First-principles data

Task: estimate the r²SCAN result for the (100) surface of Sr4Zr3O10 (space group Fmm2) (remark: perhaps lowered by a distortion).
Answer: surface energy 1.1 J/m2

Task: estimate the r²SCAN result for the (210) surface of Al8BiP7 (space group F-43m) (remark: may be polar).
Answer: surface energy 1.2 J/m2

Q: What does r²SCAN+rVV10 give for a (100) slab of AgN2P (space group I-42d)?
A: The surface energy is 1.9 J/m2.

Task: estimate the r²SCAN result for a (01-1) slab of Hf3OZr (space group P-1).
Answer: surface energy 2.2 J/m2

Q: What does r²SCAN+rVV10 give for a (10-1) slab of Al2Se5 (space group C2/m)?
A: The surface energy is 0.2 J/m2.

Q: What does r²SCAN give for a (01-12) slab of Hf3O (space group R-3c)?
A: The surface energy is 2.2 J/m2.

Task: estimate the r²SCAN result for a (001) slab of Li4Nb2O5 (space group Cmmm).
Answer: surface energy 0.9 J/m2

Q: What does r²SCAN give for a (100) slab of ordered Cu2Te2.5S0.5 (space group Pmmn)?
A: The surface energy is 0.2 J/m2.

Task: estimate the r²SCAN result for a (012) slab of Au3In3Sr (space group Pmmn).
Answer: surface energy 0.8 J/m2

Task: estimate the r²SCAN+rVV10 result for a (21-30) slab of Cs3AuO (cesium auride oxide) (space group P6_3/mmc) (remark: perhaps lowered by a distortion).
Answer: surface energy 0.2 J/m2

Task: estimate the r²SCAN result for a (201) slab of Hf3N2Ta (space group Cmcm).
Answer: surface energy 2.4 J/m2

Q: What does GGA-PBEsol give for a (10-12) slab of Ca5CuPb3 (space group P6_3/mcm)?
A: The surface energy is 0.6 J/m2.

Q: What does r²SCAN give for a (10-12) slab of NbSi3Th (space group P6_3/mmc)?
A: The surface energy is 1.6 J/m2.

Q: What does r²SCAN+rVV10 give for a (01-13) slab of NdO6Pa2 (space group P-3m1)?
A: The surface energy is 1.4 J/m2.

Q: What does r²SCAN give for the (211) surface of SrAg2Au4 (space group I4/mmm)?
A: The surface energy is 0.8 J/m2.

Q: What does r²SCAN give for a (112) slab of Ce7La4O20 (space group P-1)?
A: The surface energy is 0.8 J/m2.